P4Se3S3 in P21 by PBEsol+D3 => m_e* 1.06 m0
Sr2As in I4/mmm, (100) surface, 9.5 Å film by r2SCAN+D4 => calculated band gap 0.00 eV
Fe3Ni3Pt in I4mm by DFT-r2SCAN => density of electronic states g(E) within roughly 0.4 eV on either side of the Fermi level 0.789 states/eV per atom, spin polarisation near the Fermi level -64.47 %, maximum local spin moment 3.154 μ_B
LiH2SeI in No. 51, Va_H⁰ defect, 40-atom simulation cell by DFT-PBEsol => net magnetic moment of the simulation cell (spin only) 1 μ_B, maximum local spin moment 0.177 μ_B
Pd3PtCa2Si4 in No. 21, Ge_Si defect (site 3 of 3), substituted fraction x = 1/12 by DFT-r2SCAN => energy of substitution 0.24 eV
PdY2Ge in No. 38, (010) facet, 7.7 Å thin film by DFT-r2SCAN => γ_surf 1.42 J m⁻²
AlCo8 in No. 139, (100) facet, 11.1 Å thin film by DFT-PBEsol => electron work function 4.50 eV
AlNaP2S6 in No. 43, Na_i⁰ defect, 40-atom cell, μ_i = μ_i(pure element) by DFT-HSE06 (remark: doubtful: it includes the strain energy of another functional's geometry) => defect formation enthalpy ΔH_f 0.12 eV
Sr2AlNbO6 in Fm-3m, Cr substituting for Nb, 1 in 4 by DFT-HSE06 => energy of substitution 5.93 eV
TiMo2NbC4 in C2/m, (010) surface, 7.7 Å film by DFT-PBEsol => calculated band gap 0.00 eV
NaKRb2Cs8As4 in No. 44 by PET-OMAD-S (machine-learned potential) => bulk modulus B_0 12 GPa
Ta4NbW in P4/mmm, (110) surface, 9.2 Å film by r2SCAN+SOC (remark: doubtful) => density of electronic states g(E) within roughly 0.2 eV on either side of the Fermi level 1.031 states/eV per atom
SnZnRhIr in No. 216, (110) facet, 4.4 Å thin film by DFT-r2SCAN => electron work function 4.79 eV
Cd4CsP3 in No. 123, Cd_i⁰ defect, 32-atom cell, μ_i = μ_i(pure element) by TM (remark: doubtful: it includes the strain energy of another functional's geometry) => defect formation enthalpy ΔH_f 2.30 eV
Al5W2 in No. 127 by PET-OMat-S (machine-learned potential) => minimum optical phonon frequency ω_min at the Γ point (imaginary modes negative) -68.23 cm⁻¹
GaNiV4 in No. 65, (010) facet, 12.4 Å thin film by HISS+SOC (remark: doubtful: it includes the strain energy of another functional's geometry) => γ_surf 3.79 J m⁻²
Zn3Pt12Nb in No. 123, Ag_Pt defect (site 1 of 5), substituted fraction x = 1/24 by r2SCAN+SOC => density of electronic states g(E) within roughly 0.4 eV on either side of the Fermi level 0.618 states/eV per atom
Zn3S2Se in No. 157, Sb_Zn defect (next to 4 S), x_Sb = 5.56% by DFT-HSE06 => calculated widest gap in the density of states around E_F 1.702 eV, calculated gap between the highest occupied and lowest unoccupied levels 0.000 eV, net magnetic moment of the simulation cell (spin only) 1 μ_B, maximum local spin moment 0.461 μ_B
Al5Ga2PAs6 in No. 8 by DFT-PBEsol => lattice parameter a 28.48 Å, b 3.992 Å, lattice parameter c 5.633 Å
Y3Sc2Al2N7 in C2/m, As substituting for N (next to 3 Al and 3 Y), 1 in 21 by DFT-r2SCAN (remark: doubtful: it includes the strain energy of another functional's geometry) => energy of substitution 3.00 eV
L21 Co2TiGe, (110) facet, 8.2 Å thin film by DFT-PBEsol => average nearest-neighbor distance ⟨d_NN⟩ 2.409 Å, slab thickness between the outermost nuclei 6.260 Å, shortest interatomic contact 2.323 Å
NiPd2 in No. 2 by DFT-PBEsol => volume per atom 13.3 Å3/atom
GeSi2 in No. 53, (001) facet, 8.3 Å slab, dangling bonds saturated with H by DFT-HSE06 => calculated minimum direct energy gap 1.974 eV
Mo3S5Te in No. 8, 2D form, 1-layer by r2SCAN-L (remark: doubtful) => E_vac − E_CBM 3.66 eV
AuTa4C2P in No. 187 by DFT-r2SCAN => lattice parameter a 3.238 Å, lattice parameter c 12.48 Å
monoclinic As2Se3 in No. 14 by CAM-B3LYP => calculated widest gap in the density of states around E_F 5.000 eV, calculated gap between the highest occupied and lowest unoccupied levels 5.000 eV; vs experimental value: band gap = 2.1 eV (crystalline)
delta-SnAu in No. 194 by DFT (LDA) => density of electronic states g(E) within roughly 0.4 eV on either side of the Fermi level 0.336 states/eV per atom
PdTiGe in No. 187, (11-20) facet, 6.4 Å thin film by DFT-r2SCAN => γ_surf 1.76 J m⁻²
AlCu6Ni in No. 123, Pt_Cu defect (next to 2 Al, 8 Cu and 2 Ni), substituted fraction x = 1/24 by DFT-r2SCAN => density of electronic states g(E) within roughly 0.4 eV on either side of the Fermi level 0.365 states/eV per atom
ZrHfCGe in No. 187 by vdW-DF3-opt1 => density of electronic states g(E) within roughly 0.4 eV on either side of the Fermi level 0.372 states/eV per atom
Al5Mn in No. 189, (10-10) facet, 4.0 Å thin film by PBEsol+DMFT => largest persistent d-electron local moment in the paramagnet 3.857 μ_B, max. d-shell μ_inst 4.029 μ_B
RhTiP in No. 157, Ti_Rh⁰ defect, 27-atom simulation cell by optB88-vdW => density of electronic states g(E) within roughly 0.4 eV on either side of the Fermi level 0.689 states/eV per atom